Calculated properties

| Formula | Space group | System | Functional | Remark | Result | experimental value |
|---|---|---|---|---|---|---|
| hexagonal GaPd2Sc(11-20) | P63/mmc, No. 194 | 10.6 Å thick film | r2SCAN meta-GGA | - | surface energy 1.45 J/m² | - |
| orthorhombic Cd2Hg2MgS5 | Imm2, No. 44 | - | MACE-MPA-0 (machine-learned potential) | - | bulk modulus 50 GPa | - |
| AuAlS2 | C2/c | - | GGA-PBEsol | - | lowest optical phonon at the zone centre (negative if imaginary) 54.66 cm⁻¹ | - |
| rhombohedral PdPt4S8 | R-3m, No. 166 | V_Pt⁰ (site 2 of 2), 26 atoms per supercell | r²SCAN-L | - | density of states within about 0.4 eV of the Fermi level 0.226 states/eV per atom | - |
| Mg4La2PtAg | Amm2 | - | r2SCAN meta-GGA | - | volume 24.4 Å³ per atom | - |
| monoclinic CoS3V(1 0 0) | P21/m, No. 11 | 5.8 Å thick film | r²SCAN+rVV10 | - | calculated band gap 0.00 eV | - |
| Pd4Au3 | Immm | (010) surface, 9.9 Å film | r2SCAN meta-GGA | - | mean distance to the nearest neighbour 2.804 Å; distance between the film's outermost nuclei 7.952 Å; shortest distance between two atoms 2.784 Å | - |
| TiCu2 | P63/mmc | (10-10) surface, 4.2 Å film | GGA-PBEsol | - | calculated band gap 0.00 eV | - |
| tetragonal Ga2InSn(1 0 0) | P4/nmm, No. 129 | 4.9 Å thick film | DFT-LDA | - | calculated band gap 0.00 eV | - |
| trigonal ordered SnS1.2Se0.8 | P3m1, No. 156 | S_Se⁰ (site 2 of 4), 45-atom cell, μi = μi(pure element) | PBEsol+D3 | doubtful: it includes the strain energy of another functional's geometry | formation energy -0.33 eV | - |
| Sc2AgGa | P4/mmm | (110) surface, 4.7 Å film | r²SCAN+SOC | - | work function 3.84 eV | - |
| tetragonal O3PbTi | P4mm, No. 99 | - | HSE06 hybrid DFT | doubtful | lattice constant c 4.682 Å | a = 3.902, c = 4.147 Å (tetragonal) |